* Fm-3m CeO2(111) on Fm-3m Li2O(111): r²SCAN+rVV10 with HSE06 band edges valence offset (film less substrate) -1.79 eV, conduction offset (film less substrate) -4.98 eV